[DFT-HSE06] Cs2AlH5 (cesium aluminum hydride) (P4/mmm) (remark: doubtful: it includes the strain energy of another functional's geometry): formation energy = -0.27 eV/atom
[DFT-r2SCAN] Ca2HfTiO6 (I4/m): calculated Eg (direct) = 3.450 eV
[rVV10] C18H16N2O4 (P-1), at 4.5 GPa: calculated electronic band gap = 2.22 eV
[M05] InGa3Sb3As (R3m): calculated electronic band gap = 1.14 eV